[DD-r²SCAN] ordered Hf0.5Zr0.5O2 (space group Pc), defect pair of a fluorine dopant on an oxygen site and interstitial hydrogen (F_O–H_i), O site, 1 Hf + 2 Zr neighbours at a mean 2.11 Å, net moment 1 μB at charge +1 and 0 μB at charge 0, metastable form at charge 0 (remark: one charge is never the lowest (negative U); the host also self-traps holes; such values missed their lab check): spectral width of the emission at T = 0 K (h⁺ capture, initial q = 0) = 0.49 eV
[DFT (r2SCAN)] 3C-SiC (space group F-43m), vanadium (V, which isn't a vacancy) on Si's site, net spin 0 μB at charge +1 and 1 μB at charge 0 (remark: such values missed their lab check): spectral width of the emission at T = 0 K (h⁺ capture, initial q = 0) = 0.39 eV
[HISS] wurtzite aluminium nitride, defect pair of a hafnium dopant on an aluminum site and a nitrogen-site vacancy (Hf_Al–V_N), net spin moment: 1 μB for charge +1, 2 μB for charge 0 (remark: such values missed their lab check): photoluminescence linewidth at 0 K for recombination of a conduction-band electron with the defect in charge state +1 = 0.52 eV, spectral width of the emission at T = 0 K (h⁺ capture, initial q = 0) = 0.53 eV
[HISS] α-aluminium oxide, defect pair of an yttrium dopant on an aluminum site and an oxygen-site vacancy (Y_Al–V_O), total magnetic moment 0 μB for q = +2 and 1 μB for q = +1, metastable configuration at q = +2 (remark: such values missed their lab check): photoluminescence linewidth at 0 K for recombination of a conduction-band electron with the defect in charge state +2 = 0.75 eV, spectral width of the emission at T = 0 K (h⁺ capture, initial q = +1) = 0.76 eV
[DD-r²SCAN] m-hafnium dioxide, defect pair of a nitrogen dopant on an oxygen site and an oxygen-site vacancy (N_O–V_O), on O bonded to 3 Hf at 2.08 Å on average and O bonded to 3 Hf at 2.08 Å on average, magnetization 1 μB per cell at charge +2 and 0 μB per cell at charge +1, not the lowest-energy form at charge +1 (remark: one charge is never the lowest (negative U); such values missed their lab check): photoluminescence linewidth at 0 K for recombination of a conduction-band electron with the defect in charge state +2 = 0.53 eV
[hybrid DFT (HSE06)] diamond cubic elemental silicon (space group Fd-3m), defect pair of a substitutional arsenic atom and the silicon self-interstitial (As_Si–Si_i), net spin moment: 0 μB for charge +3, 1 μB for charge +2 (remark: one charge is never the lowest (negative U); the pair isn't bound at some charges; such values missed their lab check): photoluminescence linewidth at 0 K for recombination of a conduction-band electron with the defect in charge state +3 = 0.10 eV
[DD-r²SCAN] B4 zinc(II) oxide, iridium dopant on a zinc site (Ir_Zn), net spin moment: 1 μB for charge +2, 2 μB for charge +1 (remark: such values missed their lab check): spectral width of the emission at T = 0 K (h⁺ capture, initial q = +1) = 0.43 eV